First-principles data

With HSE06 + one-dimensional multiphonon theory, we obtain for gold substituting for titanium (AuTi) in rutile TiO2 (P4_2/mnm) (net spin 1 μB at charge 0 and 0 μB at charge -1, in a metastable form at charge 0 and -1) (remark: one charge is never the lowest (negative U); depends on the cell's size; a lower state was found; such values missed their lab check badly, and real capture can be far faster) a direct MPE electron capture cross section at 300 K (initial charge 0) of 2.3e-18 cm², a direct MPE electron capture cross section at 150 K (initial charge 0) of 1.7e-18 cm², a direct MPE electron capture cross section at 450 K (initial charge 0) of 4.1e-18 cm², a nonradiative electron capture coefficient at 300 K, direct multiphonon emission, for a center initially in charge state 0 of 2.9e-11 cm³/s and an E_σ for electron capture near 300 K, initial charge state q = 0 of 0.03 eV. Calculations on Al on Si's site next to interstitial H in 4H-SiC (P63mc) (on the quasi-cubic site of Si, net spin 1 μB at charge -1 and 0 μB at charge -2) with DD-r2SCAN + one-dimensional multiphonon theory with HSE06 coupling (remark: one charge is never the lowest (negative U); the pair isn't bound at some charges; such values missed their lab check badly, and real capture can be far faster) yield a direct MPE electron capture cross section at 300 K (initial charge -1) of 1.2e-18 cm². With r2SCAN + one-dimensional multiphonon theory with HSE06 coupling, we obtain for interstitial iron (Fe_i) in baddeleyite-type HfO2 (net spin 3 μB at charge +3 and 4 μB at charge +2) (remark: the spin is unsure; a lower electronic state was found; the host also self-traps holes; the repulsion is overstated; such values missed their lab check badly, and real capture can be far faster) a direct multiphonon-emission cross section for valence-band hole capture at 300 K, q = +2 of 4.6e-20 cm². With DD-r2SCAN + one-dimensional multiphonon theory with HSE06 coupling, we obtain for a silicon interstitial (Si_i) in diamond cubic Si (Fd-3m) (net spin 0 μB at charge 0 and 1 μB at charge -1) (remark: from an extrapolated curve; such values missed their lab check badly, and real capture can be far faster) a direct MPE electron capture cross section at 300 K (initial charge 0) of 2.9e-14 cm².